First-principles data

We ran DFT-PBEsol on NaGaTe2 in #12 and found that its atomic volume is 26.9 Å³ per atom.

We ran DFT-PBEsol on Fe5Ni3Ir3Ga in #5 and found that its atomic volume is 11.9 Å³ per atom.

We ran BEEF-vdW on CoGa2 in #225 and found that its atomic volume is 15.4 Å³ per atom.

When V2OH2F2 in #15 is calculated with HISS, the atomic volume is 10.9 Å³ per atom.

When Sc4SiGe3O14 in P1 is calculated with rigid-ion Morse (force field), the atomic volume is 12.2 Å³ per atom.

We ran DFT-r2SCAN on TaCuZn2 in #123 and found that its atomic volume is 14.2 Å³ per atom.

We ran DFT-PBEsol on Si2GeO6 in C2 and found that its atomic volume is 13.1 Å³ per atom.

When Zr2FeSi2 in #127 is calculated with DFT-r2SCAN, the atomic volume is 15.9 Å³ per atom.

We ran DFT-PBEsol on CsLiTeBr5Cl in #1 and found that its atomic volume is 36.8 Å³ per atom.

We ran SevenNet-l3i5 (machine-learned potential) on ordered Hf0.5ZrTi0.5MoO6 in #1 and found that its atomic volume is 11.4 Å³ per atom.

We ran SevenNet-l3i5 (machine-learned potential) on Co3Ni5 in #10 and found that its atomic volume is 10.7 Å³ per atom.

We ran PET-OMat-S+D3(BJ) (machine-learned potential) on MoReS4 in #6 and found that its atomic volume is 17.5 Å³ per atom.

We ran PET-OMat-S+D3(BJ) (machine-learned potential) on ordered GaP0.2Sb0.8 in #44 and found that its atomic volume is 26.9 Å³ per atom.

We ran DFT-PBEsol on LiAg3Pb4Te4F4 in I-42m and found that its atomic volume is 21.6 Å³ per atom.

We ran PET-OMat-S+D3(BJ) (machine-learned potential) on ordered Cd0.25Mg0.25Hg0.5S0.75Se0.25 in #6 and found that its atomic volume is 25.6 Å³ per atom.

We ran SevenNet-0 (machine-learned potential) on ordered Cs0.5Na0.5Mg0.5Cd0.5Sb in #8 and found that its atomic volume is 34.2 Å³ per atom.

We ran DFT-PBEsol on Zn4Sn4PNAs6 in P1 and found that its atomic volume is 22.9 Å³ per atom.

When Mg6AuZn in #139 is calculated with MACE-MPA-0 (machine-learned potential), the atomic volume is 20.4 Å³ per atom.

We ran DFT-PBEsol on Nb3W4 in #166 and found that its atomic volume is 16.3 Å³ per atom.

We ran DFT-r2SCAN on Ta4Co7RuAl4 in P-43m and found that its atomic volume is 13.2 Å³ per atom.

When ordered BaSe0.5Te0.5 in #166 is calculated with DFT-HSE06, the atomic volume is 40.0 Å³ per atom.

When Zr2TiV3N8 in #8 is calculated with DFT-HSE06, the atomic volume is 9.8 Å³ per atom.

When WRh2Al in #123 is calculated with PET-MAD-S 1.6 (machine-learned potential), the atomic volume is 13.9 Å³ per atom.

When PdSi3P2 in #1 is calculated with DFT-HSE06, the atomic volume is 17.0 Å³ per atom.

We ran PET-MAD-S 1.6 (machine-learned potential) on BeCu2GeS4 in #5 and found that its atomic volume is 17.1 Å³ per atom.

We ran DFT-PBEsol on FrCsAu6Se4 in C2/m and found that its atomic volume is 30.0 Å³ per atom.

We ran DFT-r2SCAN on LaY3Hf3 in #38 and found that its atomic volume is 28.2 Å³ per atom.

We ran MACE-MPA-0 (machine-learned potential) on VPd2Au in #160 and found that its atomic volume is 15.7 Å³ per atom.

We ran EAM (force field) on PtAu4Ag in Cmc21 and found that its atomic volume is 16.6 Å³ per atom.

When La4Co2Zn3 in #10 is calculated with DFT-PBEsol, the atomic volume is 22.0 Å³ per atom.

When YLu5Ru4Ni2 in #139 is calculated with DFT-PBEsol, the atomic volume is 17.7 Å³ per atom.

We ran Stillinger-Weber (force field) on Zn2Hg2SSe3 in Cm and found that its atomic volume is 24.6 Å³ per atom.